First-principles data

Task: estimate the rev-vdW-DF2 result for the decomposition of adsorbed MoOBr3 to adsorbed MoBr3 and adsorbed O on the silicon-terminated (10-11) face of hexagonal MoSi2 (remark: further bonds break past the saddle).
Answer: Mo-O separation at the saddle point for the dissociating bond 2.93 angstrom, transition-state imaginary-mode wavenumber with immobile slab atoms, sign dropped 15 1/cm, net Bader charge on the adsorbate in the activated complex -2.01 e and zero-point energy contribution to the forward activation barrier -0.01 eV

Q: What does rev-vdW-DF2 give for the reaction MoHCp(CO)3* → MoHCp(CO)2* + CO* on Mo(110) precovered with 9.1 CO per nm² (supercell area of 1.75 nm²) (remark: the saddle has no imaginary mode on a rigid slab)?
A: The Mo-O separation at the saddle point for the dissociating bond is 2.60 angstrom, the net Bader charge on the adsorbate in the activated complex is -2.27 e and the zero-point energy contribution to the forward activation barrier is -0.03 eV.